Calculated properties

Compound & Functional & Remark & log10(k∞,max/s⁻¹) at 200 °C & log10(k∞,max/s⁻¹) at 300 °C & log10(k∞,max/s⁻¹) at 400 °C \\
\hline
gas-phase reaction Re(CO)5 → Re(CO)4 + CO & a collision-limit estimate on ωB97M(2)//PBE0-D3(BJ) & not checked against measurements & -5.1 & -1.0 & 1.9 \\
gas-phase reaction Nb(tBu)Cl4 → NbCl4 + tBu & a collision-limit estimate on CCSD(T)//PBE0-D3(BJ) & not checked against measurements & 5.4 & 7.9 & 9.6 \\
gas-phase reaction CoI → Co + I & a collision-limit estimate on r2SCAN-D4//PBE0-D3(BJ) & not checked against measurements; spin-orbit coupling is treated only roughly & -14.8 & -9.6 & -6.0 \\
the gas-phase reaction Al(NMe2) → Al + NMe2 & a collision-limit estimate on CCSD(T)//PBE0-D3(BJ) & not checked against measurements & -23.4 & -16.4 & -11.4 \\